{"compound": "monoclinic Ba3MoO6", "space_group": "C2/m", "system": "Pb incorporated on the Ba sublattice (Pb(Ba)) (6-fold site), 1 in every 12 substituted", "method": "DFT-HSE06", "remark": "doubtful: it includes the strain energy of another functional's geometry", "substitution energy [eV]": 3.67}
{"compound": "rhombohedral SnZrCl6", "space_group": "R-3", "system": "Sb incorporated on the Sn sublattice (Sb(Sn)), 1 in every 4 substituted", "method": "DFT-r2SCAN", "remark": "doubtful", "substitution energy [eV]": 2.13}
{"compound": "orthorhombic V3Pd4", "space_group": "Cmmm", "system": "Pt incorporated on the Pd sublattice (Pt(Pd)) (15-fold site), 1 in every 16 substituted", "method": "DFT-PBEsol", "substitution energy [eV]": -0.39}
{"compound": "orthorhombic Pt5Al3", "space_group": "Pbam", "system": "Ni incorporated on the Al sublattice (Ni(Al)) (next to 2 Al and 10 Pt), 1 in every 12 substituted", "method": "DFT-r2SCAN", "substitution energy [eV]": 2.00}
{"compound": "D022 TiAl3", "system": "Au incorporated on the Al sublattice (Au(Al)) (site 1 of 2), 1 in every 27 substituted", "method": "vdW-DF2", "remark": "doubtful: it includes the strain energy of another functional's geometry", "substitution energy [eV]": 0.91}
{"compound": "cubic PtN2", "space_group": "Pa-3", "system": "Pb incorporated on the Pt sublattice (Pb(Pt)), 1 in every 16 substituted", "method": "DFT-PBEsol", "substitution energy [eV]": 3.04}
{"compound": "tetragonal La2VPt3Si4", "space_group": "P-4m2", "system": "Al incorporated on the Si sublattice (Al(Si)) (site 2 of 3), 1 in every 16 substituted", "method": "DFT-PBEsol", "substitution energy [eV]": -0.01}
{"compound": "CoSn2", "space_group": "I4/mcm", "system": "Ir substituting for Co, 1 in 8", "method": "DFT-PBEsol", "substitution energy [eV]": -0.37}
{"compound": "orthorhombic Ag2SnTe3", "space_group": "Fdd2", "system": "Bi incorporated on the Te sublattice (Bi(Te)) (site 1 of 3), 1 in every 12 substituted", "method": "DFT-r2SCAN", "substitution energy [eV]": 0.74}
{"compound": "monoclinic Sr3Ga2GeSi", "space_group": "C2", "system": "Zn incorporated on the Ge sublattice (Zn(Ge)), 1 in every 5 substituted", "method": "DFT-HSE06", "substitution energy [eV]": 1.27}
{"compound": "monoclinic Y3Ag4InS8", "space_group": "C2/m", "system": "Hg incorporated on the Ag sublattice (Hg(Ag)) (site 1 of 3), 1 in every 8 substituted", "method": "SevenNet-0 (machine-learned potential)", "substitution energy [eV]": 0.10}
{"compound": "In4As3Sb", "space_group": "Pmm2", "system": "Sn substituting for As (site 2 of 2), 1 in 12", "method": "DFT-PBEsol", "substitution energy [eV]": 1.08}
{"compound": "trigonal Nb5WC3N3", "space_group": "P3m1", "system": "O incorporated on the N sublattice (O(N)) (site 2 of 3), 1 in every 12 substituted", "method": "mBEEF", "remark": "doubtful: it includes the strain energy of another functional's geometry", "substitution energy [eV]": -0.96}
{"compound": "tetragonal U2N2Te", "space_group": "I4/mmm", "system": "C incorporated on the N sublattice (C(N)), 1 in every 10 substituted", "method": "DFT-PBEsol", "substitution energy [eV]": 2.66}
{"compound": "orthorhombic ScPdSi", "space_group": "Pnma", "system": "Ge incorporated on the Si sublattice (Ge(Si)), 1 in every 8 substituted", "method": "r2SCAN+SOC", "remark": "doubtful: it includes the strain energy of another functional's geometry", "substitution energy [eV]": 0.11}
{"compound": "monoclinic TiMo3S7Se", "space_group": "Pm", "system": "Cl incorporated on the S sublattice (Cl(S)) (site 6 of 7), 1 in every 28 substituted", "method": "vdW-DF2", "remark": "doubtful: it includes the strain energy of another functional's geometry", "substitution energy [eV]": -0.89}
{"compound": "monoclinic Ag4Zn", "space_group": "C2/m", "system": "In incorporated on the Zn sublattice (In(Zn)), 1 in every 7 substituted", "method": "DFT-HSE06", "substitution energy [eV]": -0.03}
{"compound": "Ti4Cu2O", "space_group": "Fd-3m", "system": "Ge substituting for Cu, 1 in 8", "method": "DFT-HSE06", "remark": "doubtful: it includes the strain energy of another functional's geometry", "substitution energy [eV]": -0.91}
{"compound": "orthorhombic SrMgZn2F8", "space_group": "Cmmm", "system": "Al incorporated on the Zn sublattice (Al(Zn)), 1 in every 8 substituted", "method": "DFT-PBEsol", "substitution energy [eV]": -2.42}
{"compound": "triclinic CdSnPSb", "space_group": "P1", "system": "Bi incorporated on the Sn sublattice (Bi(Sn)), 1 in every 10 substituted", "method": "PET-OMat-S (machine-learned potential)", "substitution energy [eV]": 0.96}
{"compound": "stannite Cu2HgSiTe4", "space_group": "I-42m", "system": "Mo substituting for Si, 1 in 5", "method": "r2SCAN+D3(BJ)-ATM", "substitution energy [eV]": 1.05}
{"compound": "monoclinic Li2CoSnS4", "space_group": "Pc", "system": "Bi incorporated on the Co sublattice (Bi(Co)), 1 in every 4 substituted", "method": "DFT-PBEsol", "substitution energy [eV]": 0.38}
{"compound": "ScInTe3", "space_group": "Cc", "system": "Mn substituting for Sc, 1 in 6", "method": "DFT-HSE06", "remark": "doubtful: it includes the strain energy of another functional's geometry", "substitution energy [eV]": 2.91}
{"compound": "TiO2-II", "system": "Ir incorporated on the Ti sublattice (Ir(Ti)), 1 in every 8 substituted", "method": "DFT-HSE06", "remark": "doubtful: it includes the strain energy of another functional's geometry", "substitution energy [eV]": 7.92}
{"compound": "Au2Ag3", "space_group": "I4/mmm", "system": "In substituting for Ag (next to 8 Ag and 4 Au), 1 in 15", "method": "MACE-MPA-0 (machine-learned potential)", "substitution energy [eV]": -0.32}
{"compound": "cubic MgPtTe", "space_group": "F-43m", "system": "I incorporated on the Te sublattice (I(Te)), 1 in every 8 substituted", "method": "revTPSS", "remark": "doubtful: it includes the strain energy of another functional's geometry", "substitution energy [eV]": 1.59}
{"compound": "monoclinic Y2O3", "system": "Ta incorporated on the Y sublattice (Ta(Y)) (site 2 of 3), 1 in every 18 substituted", "method": "DFT-HSE06", "remark": "doubtful: it includes the strain energy of another functional's geometry", "substitution energy [eV]": 5.20}
{"compound": "Y2Ru2BSi2", "space_group": "C2/m", "system": "Ga substituting for B, 1 in 4", "method": "optB88-vdW", "remark": "doubtful: it includes the strain energy of another functional's geometry", "substitution energy [eV]": 1.68}
{"compound": "GeBrAt", "space_group": "P3m1", "system": "Se substituting for At, 1 in 9", "method": "optPBE-vdW", "remark": "doubtful: it includes the strain energy of another functional's geometry", "substitution energy [eV]": 1.02}
{"compound": "alpha-MoB2", "space_group": "P6/mmm", "system": "Se substituting for B, 1 in 16", "method": "DFT-r2SCAN", "substitution energy [eV]": 5.64}
{"compound": "ilmenite-type CaO₃Sn", "system": "Re on the Sn site, 1/8 substitution", "method": "DFT-HSE06", "remark": "doubtful: it includes the strain energy of another functional's geometry", "substitution energy [eV]": 1.43}
{"compound": "tetragonal CrGaAl2", "space_group": "I4/mmm", "system": "Sb incorporated on the Cr sublattice (Sb(Cr)), 1 in every 8 substituted", "method": "r2SCAN+rVV10", "remark": "doubtful: it includes the strain energy of another functional's geometry", "substitution energy [eV]": 3.11}